When MnPdGe (space group Pnma) is calculated with DFT-r2SCAN, the mass per unit volume is 8.38 g cm⁻³, the formation energy with respect to competing phases is 21 meV per atom, the crystal binding energy relative to isolated atoms is 4.12 eV/atom and the density of states at the Fermi level is 0.46 per eV per atom.
We ran DFT-r2SCAN on tetragonal ZnNa2GeS4 (space group I-4) and found that its mass per unit volume is 2.85 g cm⁻³, its formation energy with respect to competing phases is 10 meV per atom and its crystal binding energy relative to isolated atoms is 3.39 eV/atom.